formula; symmetry; system; functional; remark; result
GeNiSi; F-43m; -; PET-OMat-S (machine-learned potential); -; cell volume per atom 14.5 Å³/atom
α-O4Sr2V(001) slab; -; thickness t = 18.9 Å; GGA-PBEsol; doubtful; surface formation energy 0.69 J/m²
OTl2; R-3m; two-dimensional (2D) nanosheet, 4-layer stack; rev-vdW-DF2; -; energy of cleavage 0.30 J/m²
CuLaSb2(100) slab; P4/nmm; thickness t = 8.8 Å; GGA-PBE; -; electron work function 3.72 eV
ZnAl6SiN8; Pm; C substituting for N (site 1 of 6), 1 in 16; GGA-PBE; -; "lattice parameter along the a axis 5.000 Å; unit-cell edge length b 6.340 Å; unit-cell parameter c 5.426 Å; ⟨d⟩ from the doped site to its 4 NNs 1.979 Å; relative change in volume per atom 0.976 %"
PtS2; P-3m1; two-dimensional (2D) nanosheet, 4-layer stack; r²SCAN+rVV10; -; calculated minimum direct energy gap 1.264 eV
Ge4N8SiSn; Pm; -; GGA-PBE; -; mixing energy relative to Ge2SiN4 and Ge2SnN4 in the P21/m structure 46.99 meV/atom
Ge2O6PbSr; P4/mmm; -; GGA-PBEsol; -; cell volume per atom 11.2 Å³/atom